When a nanosheet of BiI2S2Sb (Pmn2_1) (2-layer-thick film) is calculated with r2SCAN+D3(BJ), the CBM effective mass is 0.34 m₀.

We ran DFT (PBE) on C8Fe6OsRu (R3) (remark: doubtful: the gap is so narrow that the bands may be inverted) and found that its CBM effective mass is 1.25 m₀.

We ran PBE+D3(BJ) on In3S6Sb3SeTe2 (Cm) (remark: doubtful: the gap is so narrow that the bands may be inverted) and found that its CBM effective mass is 0.25 m₀.

When CrGeTe3 (R-3) is calculated with r2SCAN meta-GGA (remark: doubtful: the gap is so narrow that the bands may be inverted), the CBM effective mass is 0.74 m₀.

We ran optB86b-vdW on WMo2S3Se3 (Cm) (remark: doubtful) and found that its CBM effective mass is 0.59 m₀.

When GeO8PbSiSn (P2) is calculated with LAK, the CBM effective mass is 0.22 m₀.

When Hf2ZrTiO8 (C222) is calculated with PBEsol+U, the CBM effective mass is 0.84 m₀.

When a nanosheet of Br3Cr2I3 is calculated with RPBE+U (remark: doubtful), the CBM effective mass is 4.74 m₀.